First-principles data

Formula & Space group & System & Theory & Remark & Result \\
\hline
NaLaHf2O6 & P4/mmm & - & r2SCAN & doubtful & hole mass (harmonic mean over directions) 1.607 m_e \\
Cr2AgTe4 & Fd-3m & - & SCAN & - & net magnetic moment 0.8 μB per atom \\
Al2SnO5 & P-1 & +0.8% biaxial strain in the (001) plane & PBE & - & energy relative to the unstrained cell 0.841 meV/atom; mean in-plane stress, positive in tension 1.695 GPa \\
KInS2 & R-3m & on the lattice of KLuS2 & PBE & - & mean electron effective mass 0.21 electron masses \\
PtNiGeSi & Pmc21 & - & PBE & - & volume 15 Å³ per atom \\
Pb3VPO8 & R3m & - & rev-vdW-DF2 & - & calculated smallest direct gap 3.179 eV \\
NbN & Fm-3m & - & PBE & without LO-TO splitting & highest zone-center phonon frequency 376 cm⁻¹ \\
TiTaRu2 & P4/mmm & - & PET-OMat-S (machine-learned potential) & without LO-TO splitting & highest zone-center phonon frequency 272 cm⁻¹ \\
NaTiNBr & R3m & +3% biaxial strain in the (0001) plane & SCAN & - & mean Fermi velocity 2.425 10⁵ m/s; largest spin moment on one atom 0.856 μB \\
In2NSb & Cm & -1.2% uniaxial strain along [100] & LDA & doubtful: the average over energy may be far from the value at the Fermi level itself, and can even change the other way & density of states within about 0.2 eV of the Fermi level 0.189 states/eV per atom \\
Hf5Zr2C7 & C2/m & -1% biaxial strain in the (100) plane & PBEsol & - & calculated band gap 0.0 eV \\
sulvanite-type Cu3TaS4 & P-43m & on the lattice of Cu3TaSe4 & PBEsol & - & lowest optical phonon at the zone centre (negative if imaginary) 81.82 cm⁻¹ \\